Simulation summary

## DyPtIn [Pnma]
r2SCAN results
shear modulus: 30 GPa
Young's modulus: 83 GPa

## Nb [Pm-3n], (111) surface
r2SCAN results
work function: 3.79 eV
measured: Nb (bcc, Im-3m): work function = 3.88 eV (single crystal, (111) face, thermionic emission)

## Pd₄Al [P2₁3]
r2SCAN+rVV10 results
shear modulus: 48 GPa
Young's modulus: 132 GPa

## Li₁₅AgTa₁₆O₄₈ [P1̄], (001) surface plane
r2SCAN results
remark: may be polar
surface energy: 0.83 J/m²

## CuNb₂Te₄ [Pm]
r2SCAN+rVV10 results
remark: with most of the surface rearranged
elongation of the equilibrium shape: 1.02
flatness of the equilibrium shape: 1.29
share of the equilibrium shape on its main form of face: 39 %
mean surface energy of the equilibrium shape: 0.53 J/m²
formation energy of a 5 nm particle: -0.338 eV per atom
sphericity of the equilibrium shape: 0.87

## Ti₁₁O₁₈ [P1]
r2SCAN results
density: 4.43 g/cm³
energy above competing phases: 23 meV/atom
cohesive energy: 6.74 eV/atom
states at Fermi level: 0.29 per eV per atom

## Hf₂TiC₂ [C2/m]
r2SCAN results
bulk modulus: 176 GPa

## ordered CuGaTe₀.₅Se₁.₅ [C2]
the study of doping limits (r2SCAN, against HSE06's band edges) results
n-type doping limit below the conduction-band bottom: 0.456 eV
p-type doping limit above the valence-band top: -0.19 eV